First-principles data

amorphous In-Ga-O with In:Ga = 1:5, In atom (bonded to 6 O at 2.10 to 2.62 Å), defect-free, quenched sample 5 | HSE06 on r²SCAN geometries (remark: such values missed their lab check, which had only other elements; a learned potential made the glass) | C_Q (e²qQ/h) of ¹¹⁵In 235 MHz
BAs (F-43m) with O on 6.25% of the As sites (2.3×10²¹ cm⁻³), periodic array of neutral dopants, at the undoped r2SCAN lattice, site symmetry mm2, no spin-orbit coupling | TASK on r²SCAN geometries (remark: not checked against measurements; the valence band edge is ill-defined) | majority-spin VB edge shift (doped − undoped), lowest split level -0.461 eV | spectral weight carried by the lowest level split from the top of the valence band, for majority spin 42 % | shift of the second-lowest majority-spin VBM-derived level upon doping 0.199 eV | spectral weight of the second-lowest VBM-derived level (majority spin) 23 % | change in energy on doping of the third-lowest level split from the valence band edge, majority spin 1.097 eV | spectral weight of level 3 (third-lowest in energy) of the split valence band edge, majority spin 16 %
MgO, Co in an interstitial position, in the lowest form on its migration path | DFT-HSE06 (remark: a rival form or path lies close; the supercell may bias an open shell's anisotropy; not checked against measurements) | one third of the trace of the isotropic elastic dipole tensor, Tr(P)/3, in the +1 charge state with the Fermi energy at the valence-band edge (positive if the defect expands the lattice) 23.3 eV
amorphous Ga-Zn oxide (Ga:Zn = 1:1), Zn atom (bonded to 4 O; 3.32 Å from the defect) at interstitial H (charge -1; as H on metal; nearest metals Zn at 1.6 Å, Zn at 1.8 Å, Ga at 3.1 Å, Ga at 3.2 Å and Zn at 3.3 Å) | DFT-r2SCAN (remark: not checked against measurements; a learned potential made the glass; usually not the lowest form at this charge; without the cell's charged background, about 0.2 eV higher per unit of positive charge; with the core hole its sign may differ) | initial-state ΔBE(Zn 1s) vs. the Zn mean in the defect-free film -0.09 eV | Zn 1s BE shift (initial state only, same atom, defective minus pristine) 0.47 eV
Ni(iPr-dad)2 adsorbed on Al/Ni-terminated NiAl(110) precovered with 21.9 Ni per nm², 1.64 nm² cell, iPr-dad: 1,4-diisopropyl-1,4-diazabutadiene | rev-vdW-DF2 | net Bader charge of the adsorbate -0.42 e | work function change upon adsorption, ΔΦ -1.62 eV | upper end of the adsorbate's harmonic vibrational spectrum 3108 cm⁻¹
bare GaSb(110), etch step *SbH2 + *SbH → *Sb + SbH3(g) (SbH3 forming from SbH2 and a neighbouring SbH; once the site has reacted with 3 HCl), 1.58 nm² cell | r²SCAN+rVV10 (remark: the initial surface may have a lower form; the path doesn't form the gaseous product) | zero-point vibrational energy correction to the barrier -0.06 eV
non-crystalline GeSe₂, reaction Ge-Se + NH3 → Ge-NH2 + H-Se of one molecule with one Ge-Se bond, at one 2.4 Å bond picked for a low product, with the attacked Ge bonded to 4 Se, and the leaving Se to 1 Se and 1 Ge at an angle of 108° to the bond | PBE0-D3(BJ) on r²SCAN+rVV10 geometries (remark: barely checked against measurements; a learned potential made the glass; probably about 0.2 eV too low, to judge by coupled cluster on molecules; the highest of 2 saddles; a higher saddle may lie on the way) | transition state energy E_TS (referenced to the free gas and pristine glass) 0.65 eV | reaction barrier measured from the molecule's most stable state beside the bond 0.21 eV
amorphous InGaZnO₄ surface with 6.9 OH groups per nm², loss peak (mostly the O-H stretch of OH bonded to Ga and In) in the infrared difference spectrum (after less before, reacting groups only, field normal to the surface, 20 cm-1 line width) of the step O-H* + Si(OEt)4 → O-Si(OEt)3* + EtOH, 1.2 nm² cell | r²SCAN+rVV10 (remark: such values missed their lab check in r2SCAN+rVV10; one small patch, and a learned potential made the glass; the product may have lower forms) | ν̃_harm 3772 cm⁻¹
α-AlF3(01-12) at its sixfold site, reaction Al* + 3 F* + CH3COOH(g) → Al vacancy + AlF2(CH3COO)(g) + HF(g) at a top Al atom (originally bonded to 6 F), 1.92 nm² cell | RPBE//r²SCAN+rVV10 (remark: r2SCAN+rVV10 missed its lab check on which materials etch) | ΔE_overall per atom removed 3.01 eV
HCOOH* → COOH* + H* step on ruthenium(101̄5) carrying 1.2 preadsorbed 1,3-cyclohexadiene (chd) molecules per nm², 1.69 nm² cell, chd: 1,3-cyclohexadiene | RPBE//rev-vdW-DF2 (remark: any barrier to entering the layer is left out; the saddle is mainly another motion than the bond's breaking) | transition-state energy relative to the gas-phase reactant -0.24 eV
monoclinic HfO2 (space group P21/c), W on Hf's site next to a vacancy of O, charge 0, spin 1, on the O site with 4 Hf at a mean 2.20 Å, about C1 symmetry, nucleus: Hf with 6 O at 2.01 to 2.27 Å, 3.32 Å from the atom with the most spin | DFT-HSE06 | spin-up minus spin-down electron count in the atom's Voronoi cell -0.021 electrons | site-projected net spin of s character (PAW sphere) -0.001 electrons | PAW-sphere p spin population of the atom -0.001 electrons | d-projected spin magnetization within the atom's PAW sphere -0.008 electrons
ordered Hf₀.₅Zr₀.₅O₂ (space group Pc, No. 7), Ga–N defect pair (Ga_Hf–N_O), polar orthorhombic phase, Hf and Zr in alternate (001) planes, charge -1, spin 1/2, on the O site with 2 Hf and 1 Zr at a mean 2.11 Å, about C1 symmetry, nucleus: O with 1 Hf at 2.03 Å and 2 Zr at 2.03 to 2.13 Å, 2.91 Å from the atom with the most spin | DD-PBE0 on HSE06 geometries (remark: this charge is never the stable one) | isotropic ¹⁷O HFCC -6.60 MHz | ¹⁷O anisotropic HFCC A_aniso (A∥ = A_iso + 2A_aniso) -2.85 MHz | ¹⁷O quadrupolar coupling constant C_Q -0.94 MHz | spin-up minus spin-down electron count in the atom's Voronoi cell 0.017 electrons
amorphous Ga-Zn oxide (Ga:Zn = 5:1), O atom (bonded to 3 Ga at 1.87 to 1.94 Å), defect-free, quenched sample 4 | HSE06 on r²SCAN geometries (remark: such values missed their lab check; a learned potential made the glass) | nuclear quadrupole coupling constant C_Q of ¹⁷O 5.48 MHz
ligand redistribution W(CH₃)₆(g) + BH₃(g) → WH(CH₃)₅(g) + BH₂CH₃(g) | PW6B95-D3(BJ)//ωB97X-D3(BJ) (ωB97X-V for some structures) (remark: not checked against measurements) | enthalpy of the singlet transition state relative to the separated reactants at 298 K -11.4 kJ mol⁻¹
C_O-F complex near the a-HfO₂/a-In₂O₃ interface, 2.3 Å into the amorphous In2O3 from interface 1 | DFT-HSE06 (remark: one site in one model; includes a wider rearrangement of the stack; a lower state of another sort isn't counted; an unsure charge correction; not checked against measurements) | reaction energy for defect passivation using F₂ molecules as source or sink of atoms, Fermi level at the middle of the amorphous In₂O₃ band gap (exothermic negative) -2.04 eV | reaction energy of passivation by HF with release of 1/2 H₂, Fermi level at midgap of amorphous In₂O₃ (negative = exothermic) 0.86 eV
CuSbP₂S₆ monolayer, CuInP₂S₆ structure type, relaxed from a polar start, dipole pointing up | PBEsol with spin-orbit coupling (remark: not checked against measurements; another form is lower than the polar one) | top of the valence band at 0.53 of the distance from Γ to M referred to the vacuum level above -5.589 eV | conduction band edge at K with respect to the vacuum level above the slab -3.988 eV
monoclinic O₂Zr (space group P2₁/c, No. 14), N–N defect pair (N_O–N_O), charge -1, spin 1/2, on the O site with 4 Zr at a mean 2.21 Å and the O site with 4 Zr at a mean 2.21 Å, about Ci symmetry, nucleus: Zr with 6 O at 2.07 to 2.27 Å and 1 N at 2.27 Å, 2.27 Å from the atom with the most spin, mean of 2 alike | DFT-HSE06 (remark: this charge is never the stable one) | f-electron spin density integrated over the atomic PAW sphere 0.001 electrons
amorphous GeSe, reaction Ge-Ge + CH3OH → Ge-OCH3 + H-Ge of one molecule with one Ge-Ge bond, at one 2.55 Å bond picked for a low transition state, with the attacked Ge bonded to 1 Se and 3 Ge, and the leaving Ge to 3 Se and 1 Ge at angles of 110°, 110° and 127° to the bond, at the transition state | r²SCAN+rVV10 (remark: a learned potential made the glass; other bonds change too; the highest of 2 saddles; a higher saddle may lie on the way) | Bader charge on the attacked Ge atom 0.69 e | atoms-in-molecules (AIM) net charge of the leaving germanium 0.79 e | q_Bader(O of the molecule) -1.15 e | net Bader charge on the transferring H 0.12 e
gas-phase ligand-exchange reaction Co(acac)2 + BCl₃ → Co(acac)Cl + BCl₂OC(CH₃)(CHC(CH₃)(O)), acac: acetylacetonate | r²SCAN-D4//ωB97X-D3(BJ) (remark: not checked against measurements) | enthalpy of TS 2 of 2 at 298 K relative to the separated reactants, quartet surface -26.1 kJ mol⁻¹
amorphous In-Zn-O with In:Zn = 2:1, O atom (neighbours Zn at 1.91 Å (which has 4 O), Zn at 1.92 Å (4 O), In at 2.09 Å (5 O), Zn at 2.11 Å (5 O); 3.36 Å from the defect) at an O vacancy holding one H (charge -1; as H on metal; the missing O was bonded to 3 In; nearest metals In at 1.9 Å, In at 2.0 Å, In at 2.7 Å, Zn at 3.0 Å and Zn at 3.1 Å) | HSE06 on r²SCAN geometries (remark: such values missed their lab check; a learned potential made the glass; it may ionize in a larger cell; metals trap two of the electrons, and in HSE06 such forms are almost never as stable as charge +1) | nuclear quadrupole coupling constant C_Q of ¹⁷O 2.80 MHz | EFG tensor asymmetry 0.44
Si₃H₈* dissociating into SiH₃SiH₂SiH₂* and H* on Ru/Si-terminated RuSi (CsCl type) (110) precovered with 6.2 CO per square nanometre, 0.97 nm² cell | rev-vdW-DF2 | Si–H distance in the transition state, breaking bond 3.22 angstrom | modulus of the imaginary harmonic frequency of the transition structure on a rigid slab 387 cm⁻¹ | net charge on the adsorbate at the saddle point (Bader partitioning) -0.22 e | ZPE difference between transition state and initial state -0.02 eV
(101) surface of α-cristobalite SiO₂ with 4.9 Q³ silanols/nm², band of the bend of OH bonded to Hf and Si (one mode per cell) at the reacting site after the step Hf-O-H* + HfCl4 → Hf-O-HfCl3* + HCl (earlier: HfCl4 binds at O-H and loses Cl as HCl, then H2O replaces the grafted group's Cl with OH, releasing HCl (three times)), 1.6 nm² cell | DFT-PBEsol (remark: not checked against measurements; the product may have lower forms; rough, from few k-points) | integrated IR absorption intensity per cell, summed over both in-plane polarisations 98 km/mol
reaction RhO(Cp)* → Rh(Cp)* + O* on Rh(100) | r²SCAN+rVV10//rev-vdW-DF2 (remark: this method puts whole depositions too far uphill; a bond is so stretched that an adsorbate may be little more than its pieces) | surface reaction energy ΔE, each adsorbate in its own cell 0.06 eV
bixbyite In₂O₃, Mg–Mo defect pair (Mg_In–Mo_In), in its lowest form at each charge | DFT-HSE06 (remark: not checked against measurements) | relaxation volume at charge +1, Fermi level at the top of the valence band -7.9 Å³ | defect relaxation volume in charge state +1 at E_F = E_CBM -1.9 Å³
C₂SiTi₃ (space group P6₃/mmc, No. 194), Re substitutional on Si | DFT-r2SCAN (remark: not checked against measurements) | Re impurity formation energy, referenced to bulk Re and bulk Si 1.41 eV
amorphous indium gallium zinc oxide with an atomic ratio of In:Ga:Zn = 3:2:1, O atom (bonded to 3 In and 1 Ga at 1.86 to 2.38 Å), defect-free, quenched sample 5 | HSE06 on r²SCAN geometries (remark: such values missed their lab check; a learned potential made the glass) | nuclear quadrupole coupling constant C_Q of ¹⁷O 3.74 MHz
zinc-blende GeSi (space group F-43m), Co on Ge's site, ordered model, neutral, 1 unpaired electron, 1e20 defects/cm³ | PBEsol (partly with r²SCAN force constants) + T-matrix and Boltzmann transport (remark: the same calculation in r2SCAN missed its lab check; leaves out scattering by the defect's spin or reorientation; rough, as its electronic state depends on the k-points; the real, disordered material conducts heat much less well) | phonon thermal conductivity at room temperature with mean free paths limited to 20 nm by boundary scattering 6.91 W/mK | phonon thermal conductivity at room temperature with mean free paths limited to 100 nm by boundary scattering 13.0 W/mK | phonon thermal conductivity at room temperature with mean free paths limited to 1000 nm by boundary scattering 19.9 W/mK
C_Si substitutional defect at the Σ9 (221)/[11̄0] symmetric tilt GB in fluorite CoSi₂, 2.36 solute atoms per nm² | r²SCAN + Landauer transport (remark: this method missed its lab check on pure metals' clean boundaries; may not be converged) | change in specific resistance relative to the clean grain boundary 0.56 fΩ m² | area-specific resistance 2.54 fΩ m² | electron reflection coefficient R (mean) 67.3 % | Landauer–Büttiker conductance per unit area 0.2654 ×10¹⁵ S/m²
amorphous Ga-Zn oxide (Ga:Zn = 1:5), O atom (of a hydroxyl; neighbours Ga at 1.85 Å (which has 4 O), Zn at 1.93 Å (4 O); H at 1.012 Å; 1.01 Å from the defect) at interstitial H (charge -1; as a hydroxyl; nearest metals Ga at 2.2 Å, Ga at 2.5 Å, Zn at 2.6 Å, Zn at 2.6 Å and Zn at 2.9 Å) | HSE06 on r²SCAN geometries (remark: such values missed their lab check; a learned potential made the glass; it may ionize in a larger cell; metals trap two of the electrons, and in HSE06 such forms are almost never as stable as charge +1) | nuclear quadrupole coupling constant C_Q of ¹⁷O 5.19 MHz | EFG tensor asymmetry 0.54
amorphous Si2N2O with 1.7 NH2, 3.4 OH and 3.4 NH per nm², etch step (*NH)2(*O)SiF + HF(g) + H2O(g) → (*NH)(*O)SiF2 + *NH2 + H2O(g) (HF breaking the Si-N back bond, with H2O as the proton's relay), at the Si that starts bonded to F at 1.59, O at 1.64, N at 1.69 and N at 1.71 Å, whose 1.71 Å bond breaks, 1.18 nm² cell | transition-state theory on rev-vdW-DF2//r²SCAN+rVV10 (remark: r2SCAN+rVV10 missed its lab check on barriers; a higher saddle may lie on the way; a proton is already shared or passed in the adsorbed state; its edge-sharing tetrahedra may be unusually reactive; one patch of a glass that a learned potential made; one site of one small amorphous model; the surface is metastable, as it has a lower form) | common logarithm of the rate coefficient in s⁻¹ for crossing the barrier from the adsorbed state at 25 °C -8.7 | common logarithm of the rate coefficient in s⁻¹ for crossing the barrier from the adsorbed state at 250 °C 0.1 | common logarithm of the rate coefficient in s⁻¹ for crossing the barrier from the adsorbed state at 600 °C 4.6
C (space group Fd3̄m, No. 227), cleavage on the (310) plane, a cut that shares one atomic plane's atoms between the two sides | PBEsol on rescaled r²SCAN geometries (remark: not checked against measurements; may be of another magnetic state) | ideal work of separation to form two surfaces relaxed with (1×1) periodicity 11.82 J/m^2
amorphous indium gallium zinc oxide with an atomic ratio of In:Ga:Zn = 1:1:2, Zn atom (neighbours O at 1.94, 1.97 and 2.06 Å; H at 1.85 Å; nearest metal In at 2.97 Å; 1.85 Å from the defect) at an O vacancy holding one H (charge -1; as H on metal; the missing O was bonded to 2 In and 2 Zn; nearest metals Zn at 1.7 Å, Zn at 2.0 Å, In at 2.1 Å, In at 2.1 Å and In at 3.1 Å) | HSE06 ΔSCF on r²SCAN geometries (remark: not checked against measurements; a learned potential made the glass; it may ionize in a larger cell; metals trap two of the electrons, and in HSE06 such forms are almost never as stable as charge +1; without the cell's charged background, about 0.2 eV higher per unit of positive charge) | Zn 2p chemical shift in binding energy, referenced to the average of all Zn sites in the defect-free film 0.58 eV